## Ba2PtPdPb4 (Amm2)
r²SCAN+rVV10 results
remark: doubtful: it includes the strain energy of another functional's geometry
heat of formation: -0.7 eV atom⁻¹

## Ba2CdSeO6 (Fm-3m)
LDA results
V/N: 13 Å3/atom

## ilmenite-type ZnGeO3 (R-3), +1.5% shear, axes [1-100] and [0001]
LDA results
remark: doubtful
hole effective mass (harmonic mean over directions): 2.362 m₀

## BaIn6Pb2 (P4/mmm)
PET-OMAD-S (machine-learned potential) results
remark: doubtful: it relaxed to a cell whose proportions differ from the given one's by over 8%; without LO-TO splitting
top zone-centre optical mode: 111 cm^-1

## InGaAsSb (P4/mmm)
HSE results
V/N: 23 Å3/atom

## NiAgCu2 (P2/m), +2% isotropic strain within the (100) plane
HSE12s results
theoretical band gap: 0.0 eV

## BaYMn4P4 (P4/mmm), under 4.5 GPa
HSE results
remark: doubtful: the cell isn't fully relaxed
V/N: 18 Å3/atom

## Y5Si2O12 (C2/m)
BEEF-vdW results
V/N: 12 Å3/atom

## K4Na2SbBi (P-6m2), uniaxial strain ∥ [1-100]: -3.6%, transverse dimensions constant
HSE results
theoretical lowest direct bandgap: 0.596 eV
energy relative to the unstrained structure: 4.866 meV atom⁻¹
longitudinal stress in uniaxial tension (+) or compression (−): -1.317 GPa

## Ba2Sr2Se3Te (I4/mmm), under 8 GPa
PET-MAD-S 1.6+D3(BJ) (machine-learned potential) results
V/N: 30 Å3/atom

## Ru5Co3 (Im-3m)
HISS results
remark: doubtful
magnetic moment per atom: 2.2 Bohr magnetons per atom

## Ga2Al2N3P (R3m), +1% isotropic strain within the (0001) plane
r²SCAN results
perpendicular strain ε⊥ along the (0001) normal: -0.475 %

## W2RuNi (P4/mmm)
r²SCAN results
heat of formation: 0.0 eV atom⁻¹

## SeS (P1)
r²SCAN+D3(BJ) results
remark: doubtful: it relaxed to a cell whose proportions differ from the given one's by over 8%
hole effective mass (harmonic mean over directions): 0.566 m₀

## ordered Sc0.75Al0.25N (P2/m), -0.75% isotropic strain within the (100) plane
r²SCAN results
V/N: 11 Å3/atom

## Sr2PbSb2 (Cmc21)
GGA-PBEsol results
V/N: 34 Å3/atom